Simulation summary

Crystal  Symmetry  Method  Shear elastic modulus [GPa]  Modulus of elasticity [GPa]
lanthanum gallium telluride La<sub>5</sub>GaTe<sub>4</sub>  #87  DFT-PBEsol  29  74
BaSeF  Cmce  DFT-r2SCAN  20  52
magnesium rhodium boride Mg<sub>3</sub>Rh<sub>4</sub>B<sub>2</sub>  #10  DFT-r2SCAN  66  172
intermetallic MgZr<sub>3</sub>Zn<sub>4</sub>  #139  DFT-r2SCAN  48  124
lanthanum aluminum silicide La<sub>2</sub>AlSi<sub>3</sub>  #44  DFT-r2SCAN  50  124
strontium oxide SrO<sub>3</sub>  #41  DFT-r2SCAN  20  54
GaPO<sub>4</sub>  #82  DFT-PBEsol  19  46
intermetallic Sr<sub>3</sub>Pd<sub>2</sub>  #139  r2SCAN+rVV10  16  40
intermetallic CeAuIn  #189  DFT-r2SCAN  35  90
Magnéli phase V5O9  P-1  r2SCAN+U  91  236
Ba2GeS4  Pnma  DFT-r2SCAN  12  32
gallium uranium oxide Ga<sub>2</sub>UO<sub>6</sub>  #162  r2SCAN+U  91  238